Compound, Symmetry, Method, Bulk modulus [GPa]
Sn4Si4CGe7, Cm, GFN1-xTB (tight binding), 67